mBEEF gives AuHf₄SiC₂ (P-6m2, No. 187) a volume per atom of 15.5 Å³/atom.